{"formula": "CoHfSi", "sg": "Pnma, orthorhombic", "case": "Au-on-Co substitution, 1 in 8", "xc": "DFT-HSE06", "density of states within about 0.4 eV of the Fermi level [states/eV per atom]": 0.440}
{"formula": "Nb6TeS", "sg": "Pm-3, cubic", "xc": "DFT-HSE06", "density of states within about 0.4 eV of the Fermi level [states/eV per atom]": 0.417}
{"formula": "CoRb2S2", "sg": "Ibam, orthorhombic", "case": "Sr-on-Rb substitution, 1 in 12", "xc": "DFT-PBEsol", "remark": "not the ground state", "density of states within about 0.4 eV of the Fermi level [states/eV per atom]": 0.562, "spin polarisation near the Fermi level [%]": -72.39, "net spin moment of the cell [μB]": 17, "largest spin moment on one atom [μB]": 2.128}
{"formula": "Sn2Al3CoLa3", "sg": "P31m, trigonal", "case": "neutral Al vacancy, 27-atom cell", "xc": "DFT-PBEsol", "density of states within about 0.4 eV of the Fermi level [states/eV per atom]": 0.571}